| Crystal | System | Theory | Shortest Sb-Sb distance within the cluster [Å] | Shortest distance to a surface Se atom [Å] | Net Bader charge on the cluster [e] | Net Hirshfeld spin moment on the cluster [μB] | Adhesion energy against the free cluster frozen in this shape (positive if bound) [eV] |
|---|---|---|---|---|---|---|---|
| a 4-atom Sb cluster on monolayer MoSe2 | lowest heaped or upright form | r2SCAN+rVV10 | 2.82 | 3.84 | 0.09 | 0.0 | 0.60 |